DFT results

Compound & Space group & System & Functional & Result \\
\hline
Mn2SnS4 & Cmmm & - & r2SCAN & electron occupation of the 3d subshell per manganese atom 5.3; occupied Mn 3d band centre relative to the VBM -2.69 eV; electron occupation of the 5s subshell per tin atom 1.2; occupied Sn 5s band centre relative to the VBM -8.49 eV; electron occupation of the 5p subshell per tin atom 2.0; electron occupation of the 3p subshell per sulfur atom 4.9 \\
K2Se2S & Cmc21 & - & r²SCAN+rVV10 & electron occupation of the 3p subshell per potassium atom 6.0; occupied K 3p band centre relative to the VBM -13.58 eV; electron occupation of the 4p subshell per selenium atom 4.7; occupied Se 4p band centre relative to the VBM -1.91 eV; electron occupation of the 3p subshell per sulfur atom 4.3; occupied S 3p band centre relative to the VBM -3.62 eV \\
cubic perovskite RbMgF3 & Pm-3m & - & r2SCAN & average Bader volume per Rb atom 20.8 Å³; average Bader volume per Mg atom 4.6 Å³; average Bader volume per F atom 13.8 Å³ \\
monoclinic Y$_2$Ir$_2$Al & C2/c, no. 15 & - & r2SCAN & mean Bader charge on yttrium atoms 1.69 e; mean Bader charge on iridium atoms -2.43 e; mean Bader charge on aluminum atoms 1.48 e \\
tetragonal La$_4$CuAg & P4/mmm, no. 123 & - & r2SCAN & interband ε$_2$ at 3 eV 8.7; interband ε$_2$ at 5 eV 4.8 \\
Sc3Zr2Zn & P4/mmm & - & r2SCAN & net magnetization 0.0 μB per atom \\
trigonal CsLaMgBr$_6$ & P$\bar{3}$1c, no. 163 & - & r²SCAN+rVV10 & occupied Br 4p band centre relative to the VBM -0.87 eV \\
Tl2HgNpBr6 & R3 & 237Np Mössbauer spectrum & r2SCAN & isomer shift (IS) at the Np site relative to NpAl$_2$ -2 mm/s \\
tetragonal Sc$_2$PtGa$_2$ & P4/mbm, no. 127 & - & r2SCAN & free-carrier plasma energy without interband screening 3.51 eV; minimum unscreened plasma energy over polarizations 2.41 eV; lowest plasmon excitation energy 13.54 eV; solar absorptance α$_s$ (opaque) 47 %; daylight transmission at 10 nm thickness 25 %; width of the photon-energy range with hyperbolic dispersion 0.00 eV \\
NdCuAl3 & I4mm & - & r2SCAN & formation energy from the elements -0.5 eV/atom \\
orthorhombic Au$_2$In$_3$Ga$_9$ & Immm, no. 71 & - & r2SCAN & formation energy from the elements 0.0 eV/atom \\
monoclinic SrAg$_2$In$_2$ & C2/m, no. 12 & - & r2SCAN & width of the photon-energy range with hyperbolic dispersion 0.00 eV; mean interband ε″ (800–2500 nm) 32 \\